Calculated properties

formula, space group, case, method, remark, isotropic hyperfine parameter a for ¹¹B [MHz], b(¹¹B) (A∥ = a + 2b) [MHz]
BN, F-43m, "vacancy of B, charge 0, spin 3/2, about Td symmetry, nucleus: B with 4 N at 1.56 Å, 3.85 Å from the atom with the most spin, mean of 12 alike", r²SCAN on HSE06 geometries, in a test radical the isotropic part was over 25% off the all-electron value, 0.43, 0.31